First-principles data

When Hf on Al's site next to O on N's site in wurtzite AlN in P63mc (charge -1, spin 1/2, about Cs symmetry, nucleus: Al with 4 N at 1.88 to 1.89 Å, 5.32 Å from the atom with the most spin, mean of 2 alike) is calculated with PBEsol on HSE06 geometries (remark: the isotropic part lacks core polarization), the isotropic ²⁷Al hyperfine coupling a is 19.9 MHz and the axial ²⁷Al hyperfine coupling b (A∥ = a + 2b) is 1.23 MHz.
We ran PBEsol on HSE06 geometries on the complex formed by a Hf atom occupying an Al lattice site and a Ga atom occupying an Al lattice site (Hf_Al–Ga_Al) in corundum (Al2O3) (charge 0, spin 1/2, about C3 symmetry, nucleus: Al with 6 O at 1.80 to 2.00 Å, 3.79 Å from the atom with the most spin, mean of 3 alike) (remark: this charge is never the stable one; the isotropic part lacks core polarization) and found that its isotropic ²⁷Al hyperfine coupling a is 14.9 MHz and its axial ²⁷Al hyperfine coupling b (A∥ = a + 2b) is 0.80 MHz.